zinc-doped GaSb with a dopant concentration of 10^20.05 cm⁻³, annealed at 400 °C after growth at 700 °C, an anion share of 0.7 and a hydrogen partial pressure of 10^−1 bar was studied in VASP (PBEsol with hybrid band edges), where its log₁₀ of the hole density in cm⁻³ equals 20.05, its acceptor energy level equals 0.0107 eV, its common logarithm of the compensating charge per cubic centimetre equals 17.13, its log₁₀ of the solubility C_sol in cm⁻³ equals 20.40 and its supersaturation (μ − μ_sat) equals -0.212 eV. Within VASP (PBEsol with hybrid band edges), diamond (C), doped with 10^19.5 cm⁻³ B, grown at 1700 °C is found to have a log₁₀ of the hole density in cm⁻³ of 17.32, a log₁₀ of the solubility C_sol in cm⁻³ of 19.76 and a supersaturation (μ − μ_sat) of -0.178 eV. Within VASP (PBEsol with hybrid band edges), beryllium-doped GaAs with a dopant concentration of 10^16.95 cm⁻³, grown at 900 °C and anion share 0.4 is found to have a log₁₀ of the hole density in cm⁻³ of 16.93, a common logarithm of the compensating charge per cubic centimetre of 14.17, a log₁₀ of the solubility C_sol in cm⁻³ of 20.05 and a supersaturation (μ − μ_sat) of -1.39 eV. (Cd, O)-codoped GaSe (10^18.3 and 10^16 cm⁻³, respectively) grown at 900 °C and an anion share of 1 was studied in our DFT code (r2SCAN), where its log₁₀ of the hole density in cm⁻³ equals 17.70, its acceptor energy level equals 0.124 eV, its log₁₀ of the solubility C_sol in cm⁻³ equals 18.03 and its supersaturation (μ − μ_sat) equals 0.105 eV.